Calculated properties

| Crystal | Space group | Functional | Result |
|---|---|---|---|
| Co3WN5 | P-1 | r²SCAN | calculated electronic band gap 0.00 eV |
| AgCu2AsS4 | I-4 | HSE | calculated electronic band gap 0.86 eV |
| MnGaO3 | Pnma | r²SCAN | volumetric mass density 5.51 g/cm^3; E_compound − E_competing phases 54 meV atom⁻¹; cohesive energy per atom 4.94 eV per atom |
| Cu2ReCl6 | No. 163 | r2SCAN+rVV10 | calculated electronic band gap 1.15 eV |
| ZrAg4As3 | No. 6 | r2SCAN+rVV10 | enthalpy of formation -0.32 eV per atom |
| HgGeSb2 | No. 122 | G₀W₀@HSE06 with spin-orbit coupling | signed inversion gap at the G0W0 level (negative when bands are inverted) -0.90 eV; class margin from G₀W₀ quasiparticle energies 0.14 eV; lasting inversion energy from one-shot GW -0.14 eV |
| Cs3SI | No. 62 | r²SCAN | enthalpy of formation -1.44 eV per atom |
| AgGeSb2 | No. 6 | r2SCAN+rVV10 | cell volume per atom 25.0 Å³/atom |
| Ba2CoAs2 | No. 72 | HSE | calculated electronic band gap 1.39 eV |
| Mn22SnB6 | Fm-3m | r²SCAN | largest local moment 3.63 μ_B; magnetization 0.13 T; absolute DOS spin polarization at E_F 20 %; energy gain of the FM state over the most stable alternative spin configuration -211 meV per magnetic atom |
| Mg3Be4As4Se | R-3m | HSE | calculated electronic band gap 1.44 eV |
| Ag2TeO2 | No. 2 | r2SCAN+rVV10 | magnetic moment 0.00 μB per atom |